r2SCAN+rVV10 predicts that a gain peak (mostly the O-H stretch of weakly hydrogen-bonded OH bonded to Si; the 2nd highest in wavenumber of 3 such) in the infrared difference spectrum (after less before, reacting groups only, field normal to the surface, 20 cm-1 line width) of the step Hf-O-H* + ZrCl4 → Hf-O-ZrCl3* + HCl (earlier: HfCl4 binds at O-H and loses Cl as HCl, then H2O replaces the grafted group's Cl with OH, releasing HCl (three times)) on SiO2(101) (α-cristobalite, 4.9 single silanols/nm²) (1.6 nm² per periodic cell) (remark: not checked against measurements; the product may have lower forms) has an IR intensity gained per cell (single-line equivalent at equal height) of 140 km/mol.